Simulation summary

Ba$_2$AgSbO$_6$ [I4/m] / PBEsol / heat of formation: -1.78 eV per atom
Ge$_2$Si [I4/mmm], MoSi$_2$-type before relaxation / PBEsol / heat of formation: 0.34 eV per atom
Mg$_2$LaNi [Cmcm] / PET-OMat-S (machine-learned potential) / heat of formation: -0.25 eV per atom
Ti$_3$Te$_2$Se [R32] / optPBE-vdW / heat of formation: -0.74 eV per atom
V$_4$CdO$_{10}$ [Amm2] / AM05 (remark: doubtful: it includes the strain energy of another functional's geometry) / heat of formation: -2.16 eV per atom
Ir$_5$Ni$_2$Si$_2$Ge$_2$ [P3m1] / revTPSS (remark: doubtful: it includes the strain energy of another functional's geometry) / heat of formation: -0.29 eV per atom
Ti2FeCo2 [Immm] / SevenNet-l3i5 (machine-learned potential) / heat of formation: -0.26 eV per atom
Sr$_2$IrNi [R3m] / LDA (remark: doubtful: it includes the strain energy of another functional's geometry) / heat of formation: -0.11 eV per atom
PdGeSi [P4/nmm] / SCAN (remark: doubtful: it includes the strain energy of another functional's geometry) / heat of formation: -0.15 eV per atom
ordered Sn$_{0.5}$Si$_{0.5}$C$_6$ [R3m] / PET-OMat-S (machine-learned potential) / heat of formation: 0.69 eV per atom
PbGe$_4$Se$_5$ [Immm] / HSE06 (remark: doubtful: it includes the strain energy of another functional's geometry) / heat of formation: -0.21 eV per atom
Zr$_4$Pd$_5$In [P4/mmm] / PBEsol / heat of formation: -0.60 eV per atom